Simulation summary

Q: What does MS-PBEl give for H2 Lu1 O2 S2 Y1 (Pm, monoclinic)?
A: The electron effective mass is 1.50 m_e.

Task: estimate the DFT-r2SCAN result for KTlS (P21/m) (remark: doubtful).
Answer: electron effective mass 0.43 m_e

Task: estimate the DFT-PBEsol result for NaCu2CaYS4 (P-42m).
Answer: electron effective mass 0.33 m_e

Task: estimate the HISS result for CsFeGaF6 (P312).
Answer: electron effective mass 0.55 m_e

Task: estimate the DFT-PBEsol result for ordered Sn₀.₂₅Ge₀.₇₅C (Cm, monoclinic) (remark: doubtful: it relaxed to a cell whose proportions differ from the given one's by over 8%).
Answer: electron effective mass 0.10 m_e

Task: estimate the GLLB-SC result for Bi1 H1 Sr1 Zn1 (P3m1, trigonal).
Answer: electron effective mass 0.04 m_e

Task: estimate the r²SCAN+rVV10 result for Ba1 Br2 Hg1 O2 Pb1 (Cm, monoclinic).
Answer: electron effective mass 0.77 m_e

Q: What does DFT-r2SCAN give for ordered Al₀.₅In₁.₅O₃ (Cm, monoclinic)?
A: The electron effective mass is 0.23 m_e.

Task: estimate the DFT-PBEsol result for Pb4MgSe3S2 (P1) (remark: doubtful).
Answer: electron effective mass 0.20 m_e

Q: What does mTASK give for Cs1 Hg2 Se4 Tl1 (I222, orthorhombic)?
A: The electron effective mass is 0.55 m_e.

Q: What does rev-vdW-DF2 give for Al3GaTeSeS2 (Cm) (remark: doubtful)?
A: The electron effective mass is 0.46 m_e.

Q: What does DFT-r2SCAN give for ordered Ba₀.₅Sr₀.₃₇₅Ca₀.₁₂₅Te (R3̄m, rhombohedral)?
A: The electron effective mass is 0.37 m_e.

Q: What does PBEsol+D3 give for ordered ZnS₀.₈Te₀.₂ (I4̄, tetragonal)?
A: The electron effective mass is 0.14 m_e.

Q: What does r²SCAN+D3(BJ) give for a two-dimensional crystal of As2 Se3 (P3̄m1, trigonal) (1 layer)?
A: The electron effective mass is 0.11 m_e.

Q: What does DFT (LDA) give for RbCdBiCl6 (P312) (remark: doubtful)?
A: The electron effective mass is 0.90 m_e.

Task: estimate the rev-vdW-DF2 result for a sheet of ZrS2Br2 (P-1) (2 layers).
Answer: electron effective mass 2.70 m_e

Q: What does DFT-HSE06 give for At2 Cs2 O1 Rb2 (I4/mmm, tetragonal)?
A: The electron effective mass is 0.31 m_e.

Q: What does r²SCAN+rVV10 give for ordered CoSeBr₀.₂₅Cl₀.₇₅ (P1, triclinic) (remark: doubtful)?
A: The electron effective mass is 0.71 m_e.

Task: estimate the rSCAN result for a two-dimensional crystal of In1 S1.
Answer: electron effective mass 0.25 m_e

Task: estimate the DFT-HSE06 result for As1 Na2 Rb1 (Pmmn, orthorhombic).
Answer: electron effective mass 0.11 m_e

Q: What does r²SCAN+rVV10 give for CdI2-type SiS2 (P-3m1)?
A: The electron effective mass is 0.38 m_e.

Task: estimate the MS1 result for Cu1 Sc1 Sr1 Te3 (P2₁/m, monoclinic).
Answer: electron effective mass 0.53 m_e

Task: estimate the DFT-PBEsol result for ordered Cs₀.₅Rb₀.₅NaSe₀.₇₅S₀.₂₅ (I4mm, tetragonal).
Answer: electron effective mass 0.24 m_e

Q: What does GAM give for Cr1 Cs4 Te4 (I4̄2m, tetragonal) (remark: doubtful)?
A: The electron effective mass is 1.19 m_e.